At the r2SCAN+rVV10 level, Zn3NiTe5 [P3] (no spin) shows an E<sub>form</sub> of -0.38 eV/atom.
At the r2SCAN+rVV10 level, Cu2ZnAs2 [C2] shows a computed energy band gap of 0.00 eV.
At the r2SCAN+U level, V3O4 [C2/c] shows an E<sub>form</sub> of -2.34 eV/atom.
At the r2SCAN+U level, CuPdO2 [I4122] shows an E<sub>form</sub> of -0.77 eV/atom.
At the r2SCAN+DMFT at 600 K with no U on the anions and a fixed double counting, paramagnetic level, Ni<sub>4</sub>Co<sub>2</sub>N [Cmmm] (double counting: fixed, bands: r2scan, kelvin: 600) shows a band gap of the paramagnetic state from DMFT of 0.0 eV and a largest unscreened (instantaneous) local moment along one axis within DMFT of 1.74 Bohr magnetons.
According to r2SCAN+rVV10, MgScGeP<sub>3</sub> [R3m] has an atomic volume of 20.9 A^3/atom.
According to r²SCAN, Fe<sub>4</sub>CaC<sub>3</sub> [P4/mmm] has a max. atomic moment of 2.00 Bohr magnetons, a spontaneous magnetization of 0.00 T, a spin polarization ratio at the Fermi energy (absolute value) of 0.00 % and a min(E<sub>non</sub>-FM) − E<sub>FM</sub> of -72 meV per magnetic atom.
At the HSE06 level, SnMgLu<sub>6</sub>O<sub>12</sub> [Pa-3] (no spin) shows an E<sub>form</sub> of -3.25 eV/atom.
At the r2SCAN+U level, a (010)-oriented BaMo<sub>2</sub>P<sub>4</sub>O<sub>14</sub> surface [C2/c] shows a specific surface energy of 0.76 J/m².
According to r2SCAN+rVV10, BeCd<sub>2</sub>Te<sub>3</sub> [P3<sub>1</sub>] has an atomic volume of 29.9 A^3/atom.
According to r²SCAN, Hf3Zn11 [Immm] has an incompressibility of 118 GPa.
According to r2SCAN+rVV10, Al<sub>3</sub>BiTe<sub>6</sub> [P2<sub>1</sub>/c] has an E<sub>form</sub> of -0.47 eV/atom.